r²SCAN on HSE06 geometries gives Cr replacing Ga in GaAs (charge 0, spin 3/2, about C3v symmetry, nucleus: As with 3 Ga at 2.44 to 2.47 Å and 1 Cr at 2.46 Å, 2.46 Å from the atom with the most spin, mean of 3 alike) a C<sub>Q</sub>(⁷⁵As) of -47.7 MHz and a Voronoi spin population of the atom of -0.117 electrons.